crystal & space group & case & theory & result \\
\hline
hexagonal MgCdZnO$_{3}$ & P6$_{3}$mc, #186 & neutral native zinc interstitial ($\mathrm{Zn_{i}}$), 48-site supercell & DFT-PBEsol & net spin moment of the cell 0.098 μB; largest spin moment on one atom 0.004 μB \\
monoclinic indium pyrosilicate & C2/m, #12 & bismuth dopant on an indium site ($\mathrm{Bi_{In}}$), 1 of 6 replaced & hybrid DFT (HSE06) & substitution energy 1.39 eV \\
monoclinic AgGaSTe & Cc, #9 & - & MACE-MPA-0 (machine-learned potential) & bulk modulus 44 GPa \\
BaZn2AsSb & P4/nmm & (100) surface, 4.8 Å film & DFT (r2SCAN) & work function 3.89 eV \\
rhombohedral BiRu$_{2}$AlO$_{6}$ & R3, #146 & germanium dopant on an aluminum site ($\mathrm{Ge_{Al}}$), 1 of 4 replaced & DFT-PBEsol & substitution energy 3.50 eV \\
triclinic ZnVO$_{3}$ & P$\bar{1}$, #2 & (0 0 1) surface plane, d$_{slab}$ = 15.0 Å & hybrid DFT (HSE06) & mean distance to the nearest neighbour 1.805 Å; distance between the film's outermost nuclei 13.75 Å; shortest distance between two atoms 1.656 Å \\
wadsleyite (dimagnesium silicate) & - & zinc dopant on a silicon site ($\mathrm{Zn_{Si}}$), 1 of 4 replaced & DFT (r2SCAN) & lattice constant a 5.743 Å; lattice constant b 11.60 Å; lattice constant c 8.292 Å; mean distance from the doped site to its 4 nearest neighbours 1.913 Å; change in volume per atom 3.163 % \\
tetragonal dilithium cyanamide & I4/mmm, #139 & (1 0 0) surface plane, d$_{slab}$ = 7.3 Å & LAK & ionization potential 5.15 eV \\